Calculated properties

TlCdSbBr6 in P312 by r²SCAN => lowest zone-center optical phonon frequency (negative if imaginary) 19.11 cm^-1
Ba2CuCd4Al3 in P-4m2 by PBEsol => lowest zone-center optical phonon frequency (negative if imaginary) -30.37 cm^-1
C10H22MnN4O16P4 in P-1 by r2SCAN+rVV10 => lowest zone-center optical phonon frequency (negative if imaginary) 57.45 cm^-1
Ca2Pt2Ga in Immm by PBEsol => lowest zone-center optical phonon frequency (negative if imaginary) 89.86 cm^-1
MgAuSb in F-43m by PBEsol => lowest zone-center optical phonon frequency (negative if imaginary) 124.1 cm^-1
Ag2CuGeSe4 in I-4 by SevenNet-l3i5 (machine-learned potential) => lowest zone-center optical phonon frequency (negative if imaginary) 24.44 cm^-1
Co4ZnIn3 in P4/mmm by PET-OMat-S (machine-learned potential) => lowest zone-center optical phonon frequency (negative if imaginary) 75.90 cm^-1
Ti2Nb2Si3 in R-3m by MACE-MPA-0 (machine-learned potential) => lowest zone-center optical phonon frequency (negative if imaginary) 87.29 cm^-1
Y2Pt2Ga3 in C2/m by SevenNet-l3i5 (machine-learned potential) => lowest zone-center optical phonon frequency (negative if imaginary) 60.67 cm^-1
CBrN in I4mm, at p = 4 GPa by r2SCAN+D3(BJ) => lowest zone-center optical phonon frequency (negative if imaginary) 182.2 cm^-1
C2H6Cl2SO in P21, at 6 GPa by rVV10 => lowest zone-center optical phonon frequency (negative if imaginary) 63.69 cm^-1
NiZrO3 in R-3 by rigid-ion Morse (force field) => lowest zone-center optical phonon frequency (negative if imaginary) 152.5 cm^-1
TiRuNi2Ge2 in P4mm by HSE06 => lowest zone-center optical phonon frequency (negative if imaginary) 40.74 cm^-1
Ta3Mo4 in I4mm by PET-OMat-S (machine-learned potential) => lowest zone-center optical phonon frequency (negative if imaginary) 59.60 cm^-1
Sr3WSe6 in C2/m by PET-MAD-S 1.6 (machine-learned potential) => lowest zone-center optical phonon frequency (negative if imaginary) -76.06 cm^-1
Be2Hf in P6/mmm, +2.25% axial strain along [11-20] at fixed cross-section by r²SCAN => lowest zone-center optical phonon frequency (negative if imaginary) 365.4 cm^-1
Fe4Co3Pt2 in Imm2 by PET-OMat-S (machine-learned potential) => lowest zone-center optical phonon frequency (negative if imaginary) 92.90 cm^-1
TaCoRuAl5 in Pmm2 by MACE-MPA-0 (machine-learned potential) (remark: doubtful: it relaxed to a cell whose proportions differ from the given one's by over 8%) => lowest zone-center optical phonon frequency (negative if imaginary) 57.83 cm^-1
TiMnRh2 in P4/mmm by PBEsol (remark: not the ground state) => lowest zone-center optical phonon frequency (negative if imaginary) 147.4 cm^-1
VIr5 in Cmmm by MACE-MPA-0 (machine-learned potential) => lowest zone-center optical phonon frequency (negative if imaginary) 93.32 cm^-1
Hf6ScGaN in P3m1 by PBEsol => lowest zone-center optical phonon frequency (negative if imaginary) 42.14 cm^-1
Fe7Pd in Pmmm by MACE-MPA-0 (machine-learned potential) => lowest zone-center optical phonon frequency (negative if imaginary) 85.80 cm^-1
Co2PtNi8 in C2/m by MACE-MPA-0 (machine-learned potential) => lowest zone-center optical phonon frequency (negative if imaginary) 118.5 cm^-1
TiRhCoTl in F-43m by SevenNet-0 (machine-learned potential) => lowest zone-center optical phonon frequency (negative if imaginary) 63.94 cm^-1
MgGa2O4 (magnesium gallate) in Cmce by MACE-MPA-0 (machine-learned potential) => lowest zone-center optical phonon frequency (negative if imaginary) 118.8 cm^-1
MgCdNi4Ga2 in Cmmm by PBEsol (remark: doubtful: it relaxed to a cell whose proportions differ from the given one's by over 8%) => lowest zone-center optical phonon frequency (negative if imaginary) 75.93 cm^-1
PdZn2Al in P6_3/mmc by PET-OMat-S (machine-learned potential) => lowest zone-center optical phonon frequency (negative if imaginary) 51.57 cm^-1
Fe5Pt4Ni in P4/mmm by r²SCAN => lowest zone-center optical phonon frequency (negative if imaginary) 41.97 cm^-1
W2Ir4CuNi in P4/nmm by MACE-MPA-0 (machine-learned potential) => lowest zone-center optical phonon frequency (negative if imaginary) 59.62 cm^-1
KBi2NbO6 in R3 by MACE-MPA-0 (machine-learned potential) => lowest zone-center optical phonon frequency (negative if imaginary) 67.13 cm^-1
Y4Hf3Ti3O18 in Cm by MACE-MPA-0 (machine-learned potential) => lowest zone-center optical phonon frequency (negative if imaginary) -161.0 cm^-1
Mg2Si in Fm-3m by r²SCAN => lowest zone-center optical phonon frequency (negative if imaginary) 266.6 cm^-1